First-principles data

crystal & symmetry & case & functional & remark & isotropic ¹⁷⁷Hf hyperfine coupling a [MHz] & axial ¹⁷⁷Hf hyperfine coupling b (A∥ = a + 2b) [MHz] \\
\hline
m-hafnia & - & In–Li defect pair ($\mathrm{In_{Hf}}$–$\mathrm{Li_{i}}$), charge +1, spin 1/2, about C1 symmetry, nucleus: Hf with 7 O at 2.05 to 2.24 Å, 3.56 Å from the atom with the most spin & r²SCAN on HSE06 geometries & the isotropic part lacks core polarization & -11.9 & -0.40 \\
ordered Hf$_{0.5}$Zr$_{0.5}$O$_{2}$ & Pc & Sr–Sr defect pair (SrHf–SrHf), polar orthorhombic phase, Hf and Zr in alternate (001) planes, charge -1, spin 1/2, about C1 symmetry, nucleus: Hf with 7 O at 2.03 to 2.22 Å, 2.11 Å from the atom with the most spin & r²SCAN on HSE06 geometries & this charge is never the stable one; the isotropic part lacks core polarization & -22.0 & -0.76 \\